At the r2SCAN level, Lu2In (space group P63/mmc) shows a plasma frequency ωp of 3.50 eV, an RMS Fermi velocity of 3.63 ×10⁵ m/s, a ρ0λ product of 16.2 ×10⁻¹⁶ Ω m², a smallest principal plasma frequency of 3.04 eV, a maximum Drude plasma frequency of 4.28 eV and a ρ0λ along the best axis of 10.9 ×10⁻¹⁶ Ω m². According to r2SCAN+U, MgMnF4 (space group C2/c) has an average net Bader charge per Mg atom of 1.80 e, an average net Bader charge per Mn atom of 1.67 e and an average net Bader charge per F atom of -0.87 e. According to r2SCAN, EuFeOSe (space group Cmc21) has a dNN(Fe–O) of 1.90 angstrom, a dNN(Eu–O) of 2.41 angstrom and a dNN(Fe–Se) of 2.56 angstrom. According to r2SCAN, CmSbO4 (space group P21/c) has a distance to the convex hull of 0.0 meV atom⁻¹, a cohesive energy of the solid of 5.43 eV atom⁻¹, a density of 9.07 g/cm3, a net magnetic moment of 0.00 μB per formula unit and a formation energy with SOC of -2.460 eV atom⁻¹. At the r2SCAN level, Zr5TiIn3 (space group P63/mcm) (remark: metallic, and in good metals electrons carry most of the heat) shows a Pugh ratio (K/G) of 2.01, a longitudinal sound velocity vL of 4.90 km/s, a vt of 2.68 km/s, a vm of 2.99 km/s, a characteristic Debye temperature Θ of 318 K and a minimal lattice thermal conductivity (k_min) of 0.73 W/(m·K). At the r2SCAN level, Ca3(BO3)2 (space group Pnnm) shows an average atomic basin volume of calcium from Bader analysis of 12.1 Å^3, an average atomic basin volume of boron from Bader analysis of 1.5 Å^3 and an average atomic basin volume of oxygen from Bader analysis of 16.1 Å^3. At the r2SCAN level, SrZnOSe (space group Cmc21) shows a bulk modulus B0 of 62 GPa. According to r2SCAN, VPd3Pt2 (space group Cmmm) has a mean V spin magnetic moment including the spin polarization it induces of 1.39 Bohr magnetons. At the r2SCAN shifted to the HSE06 gap level, Li4TlF7 (space group F-43m) shows a n(0) of 1.41, an ε∞ of 1.99, a 589 nm refractive index of 1.42, an Abbe number of 56, an optical absorption edge at 1 μm⁻¹ (direct transitions only) of 6.33 eV and a calculated absorption onset energy minus bandgap of 0.52 eV. At the r2SCAN level, La3Pt6Zn2 (space group Im-3m) shows an unscreened free-carrier plasma energy ħω_p of 2.68 eV, a lowest plasmon energy ħω_pl of 12.35 eV, a plasmonic figure of merit −ε′/ε″ at 633 nm of 0.23, a solar absorptivity of the opaque material of 45 %, a light transmittance τv of a 10 nm layer of 29 % and a ⟨ε2^inter⟩ (800–2500 nm) of 39. At the r2SCAN level, BaIn6 (space group P4/nbm) shows an average net Bader charge per Ba atom of 1.21 e and an average net Bader charge per In atom of -0.20 e. According to r2SCAN, Ag2PbP2O7 (space group P-1) has a splitting of the top two valence bands of 0.04 eV.